| Crystal | Symmetry | System | Functional | Remark | Density of states within about 0.2 eV of the Fermi level [states/eV per atom] |
|---|---|---|---|---|---|
| PtGaGe | F-43m | (1 1 0) face, 10.5 Å film | HSE06 | doubtful | 0.296 |